compound & space group & theory & net magnetic moment [μB per atom] \\
\hline
orthorhombic ThIr & Pnma, #62 & r2SCAN & 0.0 \\